Simulation summary

1. ReNi2 (Cmcm): SevenNet-0 (machine-learned potential) modulus of rigidity (Hill average) 52.09 GPa, Young's modulus (Voigt–Reuss–Hill average) 146.7 GPa, ν$_{VRH}$ 0.408, aggregate compressional wave velocity V$_{P}$ 4.929 km s⁻¹, isotropic aggregate V$_{S}$ 1.941 km s⁻¹, Debye temperature from elastic wave velocities 284.8 K